Calculated properties

Formula & Space group & Functional & Energy of formation [eV per atom] \\
\hline
PaIn₂SrI₈ & P2/m, monoclinic & r2SCAN+rVV10 & -1.1 \\
MgZr2Co3 & P4/mmm & r2SCAN & -0.2 \\